Calculated properties

## Mo2VSe4Te2 (P3m1)
optPBE-vdW results
calculated VBM–CBM gap: 0.00 eV

## TlTaF6 (No. 166)
r2SCAN results
E_f: -3.15 eV/atom

## Mo2TiSiC4 (No. 156)
RPA@r2SCAN results
E_f: 0.23 eV/atom

## CSe2 (P42/mnm), started as P42/mnm
rVV10 results
compression modulus: 8 GPa

## Cd2OSe (No. 129)
r2SCAN results
E_f: -0.89 eV/atom

## Mn2CoGa (No. 123)
MS-B86bl results
V/N: 12.8 Å³/atom

## In3PAs2 (No. 71)
MACE-MPA-0 (machine-learned potential) results
compression modulus: 68 GPa

## Mn6S4SeTe (No. 8), +1.5% strain applied along the [001] axis
r2SCAN results
remark: not the ground state
V/N: 24.6 Å³/atom